{"compound": "As substituting for Si at the (211) twin boundary in C11b WSi2", "system": "segregation site: most open Si, boundary area per solute atom = 0.85 nm²", "method": "r2SCAN meta-GGA", "remark": "not checked against measurements", "energy of the segregated solute minus that of the solute on a substitutional site in bulk WSi2 [eV]": -0.65}